[PBEsol ΔSCF on HSE06 geometries] 4H-SiC with SiO2 films on its polar faces (model 4), mean line of the regular Si atoms inside the amorphous SiO2 in a stack (remark: one small model of the interface; includes this model's interface dipole): core-level Si 2p binding energy (from the valence band maximum of 4H-SiC, calibrated to one measured line) = 102.45 eV
[PBEsol ΔSCF on r2SCAN geometries] Ru(0001)/a-SiO2/Ru(0001) MIM structure with 1.1 added oxygen atoms per nm², Si atom (bonded to 3 O at 1.62 to 1.67 Å and 1 Si at 2.49 Å; 1.3 Å from the defect's centre; 2.9 Å into the amorphous SiO2 from the electrode's outer plane) at an O vacancy (3.8 Å into the amorphous SiO2 from the electrode's outer plane) in a stack (remark: atoms' shifts narrowly missed their lab check; one small model of the interface; the oxide's binding energies are probably too high): core-level Si 2p binding energy (from the Fermi level, calibrated to one measured line) = 101.47 eV
[HSE06 ΔSCF] Si(001)/nitrided SiO2/HfO2 stack, mean line of the regular Si atoms inside the Si in a stack (remark: one small model of the interface): core-level Si 2p binding energy (from the valence band maximum of Si, calibrated to one measured line) = 99.12 eV
[PBEsol ΔSCF on HSE06 geometries] Si(111) with an overlayer of SiO2, mean line of the regular Si atoms inside the Si in a stack (remark: one small model of the interface): core-level Si 2p binding energy (from the valence band maximum of Si, calibrated to one measured line) = 99.62 eV
[PBEsol ΔSCF on r2SCAN geometries] amorphous SiO2 between TiN(001) electrodes with 1.7 more O per nm², Si atom (bonded to 4 O at 1.60 to 1.63 Å; 4.6 Å into the amorphous SiO2 from the electrode's outer plane) in a stack (remark: atoms' shifts narrowly missed their lab check; one small model of the interface; the oxide's binding energies are probably too high): core-level Si 2p binding energy (from the Fermi level, calibrated to one measured line) = 103.53 eV